{"compound": "YSO", "space_group": "No. 12", "system": "Cm ordering, 54% unlike pairs", "method": "DFT (LDA)", "remark": "doubtful: it includes the strain energy of another functional's geometry", "energy relative to the Cm order with 82% unlike pairs [meV/atom]": 259.6}
{"compound": "NiAg2Cu2Ir2", "space_group": "No. 1", "system": "P1 ordering, 46% unlike pairs", "method": "WC", "remark": "doubtful: it includes the strain energy of another functional's geometry", "energy relative to the Cm order with 82% unlike pairs [meV/atom]": -103.5}